formula; symmetry; method; volume [A^3/atom]
Cu₇AgO₄; #10; MACE-MPA-0 (machine-learned potential); 13.8
ordered Mg₀.₅Zn₀.₅SnO₃; #146; LDA; 11.1